Calculated properties

crystal	system	method	result
gaseous GeCl3	name: trichlorogermyl radical	ωB97M-V//ωB97X-D3(BJ)	cation relaxation energy (E_relaxed − E_neutral geometry) -1.17 eV; energy of the optimised anion relative to the vertically formed anion -0.95 eV
aniline adsorbed on hydroxylated monoclinic HfO2(001), with 7.6 bridging OH per nm²	molecularly adsorbed at 0.95 per nm²	r²SCAN+rVV10	shortest interfacial N-Hf bond, adsorbate N to substrate Hf 2.43 Å; shortest H-bond distance r(H···O), adsorbate N-H donor 2.15 Å; largest change in C-N bond length on adsorption 0.031 Å; largest change in N-H bond length on adsorption 0.014 Å